{"formula": "GaN", "case": "Si incorporated on the Ga sublattice complexed with a Ga-site vacancy (Si_Ga–V_Ga), charge -1, spin 1/2, about C1 symmetry, nucleus: Ga with 4 N at 1.92 to 1.96 Å, 1.92 Å from the atom with the most spin, the higher in isotropic coupling's size of 2 such", "xc": "r2SCAN on HSE06 geometries", "⁶⁹Ga nuclear quadrupole coupling eQV_zz/h [MHz]": 12.5, "∫(ρ↑ − ρ↓) dV over the atom's Voronoi cell [electrons]": -0.006}
{"formula": "monoclinic Ga2O3", "case": "Ga-site vacancy (V_Ga), charge 0, spin 1/2, on the Ga site with 4 O at a mean 1.84 Å, about C1 symmetry, nucleus: Ga with 4 O at 1.80 to 1.99 Å, 2.76 Å from the atom with the most spin", "xc": "DD-PBE0 on HSE06 geometries", "remark": "this charge is never the stable one", "⁶⁹Ga nuclear quadrupole coupling eQV_zz/h [MHz]": 50.2, "∫(ρ↑ − ρ↓) dV over the atom's Voronoi cell [electrons]": -0.001}